Computed values

Q: What does r²SCAN+rVV10 give for the band of the Si-O stretch of O bonded to Hf and Si (mixed with the symmetric Hf-O stretch of O bonded to Hf and Si; the higher in wavenumber of 2 such; one mode per cell) at the reacting site after the step O-H* + O-HfI3* → (O)2HfI2* + HI (earlier: HfI4 binds at O-H and loses I as HI) on amorphous SiO2 with 4.1 OH per nm² (1.5 nm² cell) (remark: not checked against measurements; one small patch, and a learned potential made the glass; the product may have lower forms)?
A: The out-of-plane IR intensity per cell is 280 km/mol.